Simulation summary

NeArAs<sub>4</sub>O<sub>6</sub> (space group Cm); vdW-DF3-opt2; volume: 19 Å³ per atom
titanium tantalum carbide TiTaC<sub>2</sub> (space group R-3m); r2SCAN; net moment: 0.0 μB per atom
Cs2PdI2Cl4 (space group I4/mmm), (301) surface; r²SCAN+rVV10; surface energy: 0.2 J/m²
yttrium aluminum carbide Y<sub>3</sub>Al<sub>4</sub>C<sub>5</sub> (space group P3m1); r2SCAN; volume: 14 Å³ per atom
intermetallic LaCoNi<sub>2</sub> (space group R-3m); r2SCAN; energy of formation: -0.1 eV per atom
In impurity in Cu at 430 °C and +1.5 GPa; PBEsol barriers and modes in the five-frequency model (remark: positive pressure is hydrostatic tension); log10 of the solute's D in cm²/s: -14.76
intermetallic Ba<sub>2</sub>PdAg (space group Fm-3m); r2SCAN; volume: 31 Å³ per atom
diopside (calcium magnesium metasilicate); r2SCAN; density: 3.27 g/cm³; energy above competing phases: -16 meV/atom; cohesive energy: 6.21 eV/atom [observed: density 3.2 g/cm³ (diopside)]
intermetallic Mn<sub>7</sub>Al<sub>10</sub>Pb<sub>2</sub> (space group P4/nmm); r2SCAN; density: 5.76 g/cm³; energy above competing phases: 34 meV/atom; cohesive energy: 3.61 eV/atom
intermetallic NiInSn (space group R-3m); r2SCAN; volume: 20 Å³ per atom
WS2 with 50% WSe2, doped with 10^20.66 cm⁻³ Nb, grown at 1000 °C with anion share 0.7; VASP (PBEsol with hybrid band edges); log10 of the holes per cm³: 20.66; log10 of the solubility per cm³: 20.58; supersaturation: 0.0526 eV
LuFe<sub>2</sub>SiC (space group Cmcm), non-spin-polarized; r2SCAN; volume: 12 Å³ per atom
beryllium gallium oxide BeGa<sub>2</sub>O<sub>4</sub> (space group Fd-3m); r2SCAN; net moment: 0.0 μB per atom
intermetallic LuHfCo<sub>2</sub> (space group Fm-3m); r2SCAN; density: 11.82 g/cm³; cohesive energy: 5.34 eV/atom; states at Fermi level: 0.382 per eV per atom
beryllium gallium aluminum iodide Be<sub>3</sub>Ga<sub>7</sub>AlI<sub>16</sub> (space group P1); r²SCAN+rVV10; density: 4.43 g/cm³; cohesive energy: 2.68 eV/atom
Cs2BaW2O8 (space group C2/c); r2SCAN; electron self-trapping energy: 1.22 eV; depth of the self-trapped electron's level: 2.70 eV; depth of the level of an electron self-trapped on W: 2.70 eV